DFT results

With PBEsol, we obtain for Pb3Hg3S2Te4 [P4mm, No. 99] (remark: doubtful: two programs disagree under PBEsol) a refractive index at 589 nm of 3.349 and an extinction coefficient at 589 nm of 3.742. Calculations on Ba2Sc2Sn2O [I4/mmm, No. 139] with WC (remark: doubtful) yield a refractive index at 589 nm of 2.788.